| Crystal | Space group | System | Theory | Remark | Minimum first-shell distance around Pb [Å] | Longest Pb–X distance (X = first-shell neighbor) [Å] |
|---|---|---|---|---|---|---|
| tetragonal Pb2TiBeSr | P4/nmm | biaxially strained by +1.5% in the (001) plane, cell otherwise fixed | DFT-PBE | doubtful | 2.607 | 2.758 |
| AuHgPbP2 | Cm | - | DFT-PBEsol | - | 2.893 | 3.654 |
| PbCdS2 | Cm | - | r²SCAN+rVV10 | - | 2.840 | 2.896 |
| monoclinic BiPb | C2/m | - | DFT-PBE | - | 3.155 | 3.411 |
| monoclinic ordered PbS0.5Se0.25Te0.25 | P2/m | - | DFT-PBE | - | 2.998 | 3.208 |
| tetragonal ZnPb2N2 | I4/mmm | 2.5 GPa | DFT-PBEsol | doubtful | 2.294 | 2.294 |